Q: What does r2SCAN+rVV10 give for K2InPuCl6 [P21/c]?
A: The mean electron effective mass is 25.00 m_e.

Task: estimate the DFT-r2SCAN result for BaBiO2I [Cmcm].
Answer: mean electron effective mass 0.64 m_e

Q: What does r2SCAN+rVV10 give for C10H8N2O2 [#15]?
A: The mean electron effective mass is 6.90 m_e.

Task: estimate the r2SCAN+U result for 6H-CsNiF3 [P63/mmc].
Answer: mean electron effective mass 6.20 m_e

Task: estimate the DFT-r2SCAN result for AlTlGeO4 [#159].
Answer: mean electron effective mass 0.82 m_e

Task: estimate the r2SCAN+rVV10 result for C18H26N2O14S2 [P-1].
Answer: mean electron effective mass 10.00 m_e

Q: What does r2SCAN+rVV10 give for C15H12CdN4O4 [#2]?
A: The mean electron effective mass is 17.00 m_e.

Task: estimate the r2SCAN+U result for LaBi3Fe4O12 [Pm].
Answer: mean electron effective mass 6.10 m_e